{"formula": "monoclinic HfO₂", "sg": "P2₁/c", "case": "Mg-Y pair (Mg_Hf–Y_Hf), charge 0, spin 1/2, about C1 symmetry, nucleus: O with 1 O at 1.32 Å, 1 Hf at 2.29 Å and 1 Mg at 2.30 Å, with the most spin", "xc": "r2SCAN on HSE06 geometries", "remark": "in a test radical the isotropic part was over 25% off the all-electron value", "¹⁷O hyperfine coupling (A_xx + A_yy + A_zz)/3 [MHz]": -57.0, "electron–nuclear dipolar coupling constant T for ¹⁷O (A∥ = A_iso + 2T) [MHz]": -72.6}